{"compound": "AlNiTi", "space_group": "P-62m, No. 189", "method": "r2SCAN", "mean Bader charge on titanium atoms [e]": 1.35, "mean Bader charge on nickel atoms [e]": -2.67, "mean Bader charge on aluminum atoms [e]": 1.31}
{"compound": "TiRhIrGa", "space_group": "F-43m", "method": "r2SCAN", "mean Bader charge on titanium atoms [e]": 1.56, "mean Bader charge on rhodium atoms [e]": -0.74, "mean Bader charge on iridium atoms [e]": -1.38, "mean Bader charge on gallium atoms [e]": 0.55}
{"compound": "CoPtZn6", "space_group": "Fmmm, No. 69", "method": "r2SCAN", "mean Bader charge on cobalt atoms [e]": 0.05, "mean Bader charge on platinum atoms [e]": -1.11, "mean Bader charge on zinc atoms [e]": 0.18}
{"compound": "Ac6NpO12", "space_group": "R-3, No. 148", "method": "r²SCAN+U", "mean Bader charge on actinium atoms [e]": 2.26, "mean Bader charge on neptunium atoms [e]": 2.79, "mean Bader charge on oxygen atoms [e]": -1.36}
{"compound": "SrPdSb", "space_group": "P-6m2", "method": "r²SCAN+rVV10", "mean Bader charge on strontium atoms [e]": 1.44, "mean Bader charge on palladium atoms [e]": -0.82, "mean Bader charge on antimony atoms [e]": -0.62}
{"compound": "CoCuO8S2", "space_group": "P21/c, No. 14", "method": "r²SCAN+U", "mean Bader charge on copper atoms [e]": 1.34, "mean Bader charge on cobalt atoms [e]": 1.53, "mean Bader charge on sulfur atoms [e]": 4.10, "mean Bader charge on oxygen atoms [e]": -1.38}
{"compound": "MgScSn2", "space_group": "I4/mmm, No. 139", "method": "r2SCAN", "mean Bader charge on scandium atoms [e]": 1.33, "mean Bader charge on magnesium atoms [e]": 1.33, "mean Bader charge on tin atoms [e]": -1.33}
{"compound": "Au4InSr2Zn3", "space_group": "P-4m2, No. 115", "method": "r2SCAN", "mean Bader charge on strontium atoms [e]": 1.46, "mean Bader charge on gold atoms [e]": -1.03, "mean Bader charge on zinc atoms [e]": 0.28, "mean Bader charge on indium atoms [e]": 0.36}